First-principles data

compound	system	method	remark	outward kinetic energy left to the SiHF2 once it has escaped (estimated after a recoil of 5.359 eV) [eV]	outward kinetic energy left to the SiHF2 once it has escaped (estimated after a recoil of 6.918 eV) [eV]	outward kinetic energy left to the SiHF2 once it has escaped (estimated after a recoil of 11.53 eV) [eV]	outward kinetic energy left to the SiHF2 once it has escaped (estimated after a recoil of 15.8 eV) [eV]	outward kinetic energy left to the SiH once it has escaped (estimated after a recoil of 21.75 eV) [eV]
H-covered Si(111) (one H on each first-layer Si) after incorporating 1.7 HF units per nm² of surface	recoil ejection of Si from the surface, kick along the outward normal to the Si atom and not to its ligands, which has 1 Si-Si, 2 Si-F and 1 Si-H bonds to the surface or its ligands and lies 0.65 Å below the highest atom, 1.15 nm² cell at 0 K	r²SCAN molecular dynamics	not checked against measurements	0.71	1.76	3.73	4.58	6.40